Simulation summary

Calculations on CsAlSiO4 in C2 with DFT (LDA) yield an energy relative to the Pna21 order of 15.62 meV/atom. With DFT (LDA), we obtain for ZnSnN2 in Pca21 an energy relative to the Pna21 order of 78.20 meV/atom.